Task: estimate the PBEsol result for Nb5O4 in I4/m, no. 87.
Answer: net spin moment 0.00 μ_B/atom

Q: What does r2SCAN give for Heusler Rh2MnAl?
A: The net spin moment is 0.00 μ_B/atom.

Task: estimate the r2SCAN result for MgNi2Si2 in I4/mmm, no. 139.
Answer: net spin moment 0.00 μ_B/atom

Q: What does HSE06 give for ThOTe in P4/nmm, no. 129?
A: The net spin moment is 0.00 μ_B/atom.

Q: What does r2SCAN give for Zr3C2Po in P63/mmc, no. 194?
A: The net spin moment is 0.00 μ_B/atom.

Q: What does r2SCAN give for Hf8Ge3Si5O32 in P-4, no. 81?
A: The net spin moment is 0.00 μ_B/atom.

Q: What does r2SCAN give for La2RhZn in P21/m, no. 11?
A: The net spin moment is 0.00 μ_B/atom.

Task: estimate the r2SCAN result for Zr5In7Ga5Sn3 in Cccm, no. 66.
Answer: net spin moment 0.00 μ_B/atom

Q: What does r2SCAN give for LiSbO3 in R-3?
A: The net spin moment is 0.00 μ_B/atom.

Task: estimate the r2SCAN result for Mn2InN in I4/mmm, no. 139.
Answer: net spin moment 0.00 μ_B/atom

Q: What does r2SCAN give for Ca3Ga2Hf2SiO12 in I41/acd, no. 142?
A: The net spin moment is 0.00 μ_B/atom.

Task: estimate the r2SCAN result for Rb2HfO2(O2) in Cmcm, no. 63.
Answer: net spin moment 0.00 μ_B/atom

Task: estimate the r2SCAN result for Zr5CN4 in R-3m, no. 166.
Answer: net spin moment 0.00 μ_B/atom

Q: What does r2SCAN give for Ag2MgO4 in I41/amd, no. 141?
A: The net spin moment is 0.00 μ_B/atom.

Q: What does r2SCAN give for ZnAl2SnP4 in I-42m, no. 121?
A: The net spin moment is 0.00 μ_B/atom.

Task: estimate the HSE06+D3 result for AgHg2BSe4 in I-4, no. 82.
Answer: net spin moment 0.00 μ_B/atom

Q: What does r2SCAN give for Y2Ir12Si7 in P-6, no. 174?
A: The net spin moment is 0.00 μ_B/atom.

Task: estimate the HSE06+D3 result for cinnabar CdTe.
Answer: net spin moment 0.00 μ_B/atom

Task: estimate the PBEsol result for orthorhombic LaScO3 in Pnma, no. 62.
Answer: net spin moment 0.00 μ_B/atom

Q: What does PBEsol give for TiNbAl2 in I4/mmm, no. 139?
A: The net spin moment is 0.00 μ_B/atom.

Q: What does r2SCAN give for TiNbO3(PO4) in P21?
A: The net spin moment is 0.00 μ_B/atom.

Q: What does r2SCAN+rVV10 give for BaLa2MgSe5 in Pnma, no. 62?
A: The net spin moment is 0.00 μ_B/atom.

Task: estimate the r2SCAN result for TmTa2Pt15Sn2 in R-3m, no. 166 (remark: 4f moments left out).
Answer: net spin moment 0.00 μ_B/atom

Task: estimate the HSE06 result for KNa3Ga4O8 in P-4.
Answer: net spin moment 0.00 μ_B/atom